First-principles data

compound & space group & system & functional & interatomic distance d_B–N from the defect B, averaged over 2 adjacent N atoms [Å] \\
\hline
BN & F-43m & interstitial B, charge +1, D2d symmetry & HSE06 at r2SCAN's lattice & 1.425 \\